- Fe5Co2Ni in I4/mmm, +1% biaxial strain in the (001) plane: BEEF-vdW net moment 2.19 μB per atom
- Cu$_3$Co$_5$ in R-3m, #166, (0001) plane strained biaxially by +0.75%: PBEsol net moment 1.05 μB per atom
- Cr2RhPt in Cmmm, on the lattice of V2RhPt: TM net moment 0.44 μB per atom
- CrPd6In in P4/mmm, +1.5% uniaxial strain along [100]: r2SCAN net moment 0.00 μB per atom
- Au$_2$NpGe$_2$ in I4/mmm, #139: PBEsol+SOC (remark: not the ground state) net moment 0.73 μB per atom
- Cu$_3$Ni$_2$Co$_2$ in Imm2, #44, -1.5% strain along [001], no Poisson relaxation: r2SCAN net moment 0.71 μB per atom
- CrPSiO in Pmc2$_1$, #26, magnetic moments in a 90° spiral: PBEsol net moment 0.00 μB per atom
- Al$_2$Hg$_2$FeMn$_3$ in Fmmm, #69, same cell size and shape as Mn$_3$FeZn$_2$Al$_2$: optPBE-vdW net moment 1.19 μB per atom
- PuI$_3$ in P6$_3$/m, #176: PBEsol net moment 1.25 μB per atom
- EuCuTeF in P4/nmm: PBEsol+SOC net moment 1.74 μB per atom
- Ruddlesden-Popper Mn$_2$Sr$_3$O$_7$: r2SCAN net moment 0.00 μB per atom
- CrRaS$_2$ in P4/nmm, #129, (001) plane strained biaxially by +3%: HISS net moment 1.00 μB per atom